tetragonal BaCu2As2 (space group #139), cell and coordinates from the r²SCAN meta-GGA
functional: LAK
areal ballistic conductance for transport normal to the (001) plane: 0.355 ×10¹⁵ S/m²
areal ballistic conductance for transport normal to the (100) plane: 0.542 ×10¹⁵ S/m²
areal ballistic conductance for transport normal to the (110) plane: 0.524 ×10¹⁵ S/m²
areal ballistic conductance for transport normal to the (101) plane: 0.525 ×10¹⁵ S/m²
areal ballistic conductance for transport normal to the (111) plane: 0.522 ×10¹⁵ S/m²